Simulation summary

Compound	Symmetry	Functional	Result
CoFe₆	R-3	r2SCAN	formation energy -0.06 eV per atom
MgSn(AsO4)2	C2/m	r2SCAN	energy above hull 31 meV/atom; cohesive energy 4.55 eV/atom; density 4.75 g/cm³; formation energy with spin-orbit coupling -1.762 eV/atom
Cd₂Cl₈PdRb₂	C2/m	r2SCAN+rVV10 shifted to the HSE06 gap	refractive index at long wavelengths 1.84; electronic permittivity 3.37; refractive index at 589 nm 1.88; birefringence at long wavelengths 0.135; birefringence at 589 nm 0.159; Abbe number 27
O₅S₂Tb₂Ti₂	I4/mmm	r2SCAN	elastic constant (C11) 270 GPa; elastic constant (C12) 91.2 GPa; elastic constant (C13) 103 GPa; elastic constant (C33) 188 GPa; elastic constant (C44) 50.8 GPa; elastic constant (C66) 115 GPa
Cu₃NbO₈Ta	P1	r2SCAN	distance to the next valence band of its spin 0.08 eV
AgC₄K₃N₄S₄	P2₁/c	r2SCAN	electrons per atom (filled shells, K 3p) 6.0; band centre from the valence band top (filled shells, K 3p) -12.41 eV; electrons per atom (filled shells, Ag 4d) 9.9; band centre from the valence band top (filled shells, Ag 4d) -2.27 eV; electrons per atom (filled shells, C 2p) 2.1; band centre from the valence band top (filled shells, C 2p) -4.05 eV
ClF₆NbO₂	Pmmn	r2SCAN+rVV10 shifted to the HSE06 gap	onset of direct absorption at 1 per μm 4.43 eV; calculated onset above band gap 0.05 eV; onset of direct absorption at 10 per μm 4.43 eV; direct absorption at 589 nm 0.00 per μm; efficiency of an ideal solar cell 0.5 μm thick by direct absorption 0.0 %
C₂₄H₁₄F₁₂N₄O₈Rh₂	P-1	r2SCAN+rVV10	volume 11.4 Å³ per atom
BRh₂RuSc	P4/mmm	r2SCAN	electrons per atom (filled shells, B 2p) 2.4; band centre from the Fermi level (filled shells, B 2p) -4.44 eV
Ge₄La₂NiRh₃	P-4m2	r2SCAN	density 8.45 g/cm³
Sr4Ca5La	P4/mmm	r2SCAN	log moment slope with log volume 1.82; hydrostatic bulk modulus 15.4 GPa
B₃CaHO₆	Pna2₁	r2SCAN	distance to the next valence band 0.00 eV
Ti2TaPt3	Imma	r2SCAN	volume 15.6 Å³ per atom
Ba₂In₃Pt₄Sb	P-4m2	r2SCAN	interband ε2 (0.5 eV) 68; interband ε2 (0.75 eV) 33; interband ε2 (1 eV) 35; interband ε2 (1.25 eV) 33; interband ε2 (1.5 eV) 29; interband ε2 (2 eV) 14
AlCo₄Ni₁₅	P4/mmm	r2SCAN	plasma frequency 5.04 eV; rms Fermi velocity 3.34 ×10⁵ m/s; resistivity times mean free path 9.33 ×10⁻¹⁶ Ω m²; lowest plasma frequency 4.37 eV; highest plasma frequency 5.34 eV; resistivity times mean free path along best axis 7.88 ×10⁻¹⁶ Ω m²
Pb2CeS4	Pbam	r2SCAN+rVV10	field gradient Vzz (Pb) 9.25 ×10²¹ V/m²; field gradient's asymmetry (Pb) 0.65
BaSr2SnO	P4/mmm	r2SCAN+rVV10	states at Fermi level with spin-orbit coupling 0.014 per eV per atom
Ca₃O₄Zn	Cmmm	r2SCAN	elastic constant (C11) 239 GPa; elastic constant (C12) 85.5 GPa; elastic constant (C13) 68.0 GPa; elastic constant (C22) 161 GPa; elastic constant (C23) 112 GPa; elastic constant (C33) 222 GPa
AuGaMg	P-62m	r2SCAN	quadrupole coupling size (Ga) 23.4 MHz; highest NQR line (Ga) 11.9 MHz
FeNi	Pmma	HSE06	calculated band gap 0.00 eV
Cu14ZnAs	Amm2	r2SCAN	mean Bader charge (Cu) 0.01 e; mean Bader charge (Zn) 0.29 e; mean Bader charge (As) -0.41 e
SiTaV	P4/nmm	r2SCAN	mean Bader basin volume (Ta) 15.3 Å³; mean Bader basin volume (V) 10.7 Å³; mean Bader basin volume (Si) 17.5 Å³
Ti2AuSn	I4/mmm	r2SCAN	states at Fermi level with spin-orbit coupling 0.25 per eV per atom
AlNiZn₂	Pmmn	r2SCAN	interband ε2 (3 eV) 18; interband ε2 (5 eV) 9.6